r2SCAN meta-GGA gives Ag3GeF8 (C222) a states at the Fermi level per eV per atom of its element (Ag 4d) of 1.17, a states at the Fermi level per eV per atom of its element (Ge 4s) of 0.002, a states at the Fermi level per eV per atom of its element (Ge 4p) of 0.003 and a states at the Fermi level per eV per atom of its element (F 2p) of 0.19.
r²SCAN+rVV10 gives NbLiCs2Se4 (Fddd) a field gradient Vzz (Se) of 1.10 ×10²¹ V/m² and a field gradient's asymmetry (Se) of 0.21.
r²SCAN+rVV10 predicts that BiPtTi (R-3m) has a volume of 23.2 Å³ per atom.
HSE06 hybrid DFT predicts that Cs2KMg2Br7 (I4/mmm) has a calculated least direct gap of 4.87 eV and a calculated band gap with spin-orbit coupling of 4.42 eV.